Computed values

| formula | space group | theory | result | measured |
|---|---|---|---|---|
| L11 AuCu | - | PBEsol | resistivity from phonons at 300 K (in the basal plane) 3.175 μΩ cm; resistivity from phonons at 300 K (along c) 3.292 μΩ cm; electron-phonon coupling constant λ 0.210; electrons' mean free path at 300 K 25.37 nm | AuCu (Fm-3m): resistivity = 14 μΩ cm (atomically disordered) |
| NaLiSrSe2 | P3m1 | HSE06 | energy of mixing from Li2SrSe2 and Na2SrSe2 in the P-3m1 structure 30.23 meV/atom | - |
| TaTi3C2N2 | P4/mmm, #123 | rev-vdW-DF2 | density of states within about 0.2 eV of the Fermi level 0.360 states/eV per atom | - |
| HfSi | Cmcm | PBEsol | electron-phonon coupling constant λ 0.156; electrons' mean free path at 300 K 21.57 nm | - |